{"formula": "Be2ZnTe3", "sg": "Cc", "xc": "r2SCAN+rVV10", "bulk modulus K [GPa]": 58}
{"formula": "ZnTi3N", "sg": "Cmcm", "xc": "r2SCAN", "bulk modulus K [GPa]": 160}
{"formula": "MoVZr", "sg": "Imma", "xc": "r2SCAN", "bulk modulus K [GPa]": 166}
{"formula": "TiB", "sg": "Pnma", "xc": "r2SCAN", "bulk modulus K [GPa]": 216}
{"formula": "Zn2Ir3Si", "sg": "P-3m1", "xc": "r2SCAN", "bulk modulus K [GPa]": 259}
{"formula": "alpha-iron(II) sulphate", "xc": "r2SCAN+U", "bulk modulus K [GPa]": 73}
{"formula": "C2ONSF", "sg": "Pca21", "xc": "r2SCAN+D4", "bulk modulus K [GPa]": 9}
{"formula": "Ir5Mn", "sg": "P2/m", "xc": "r2SCAN", "bulk modulus K [GPa]": 313}